Computed values

Phosphorus substituting for oxygen in Cu₂O [Pn-3m] was studied in DFT-HSE06, where its distance from the P atom to its nearest neighbour, Cu (charge 0) equals 2.11 Å, its displacement of the P atom from the lattice site (charge 0) equals 0.42 Å, its distance from the P atom to its nearest neighbour, Cu (charge -1) equals 2.12 Å and its displacement of the P atom from the lattice site (charge -1) equals 0.32 Å.